Simulation summary

We ran DFT-r2SCAN on CeNiRh2B (P4mm) and found that its net spin moment is 0.00 μ_B/atom.

When NaSmGeO4 (Pnma) is calculated with DFT-HSE06 (remark: 4f moments left out), the net spin moment is 0.00 μ_B/atom.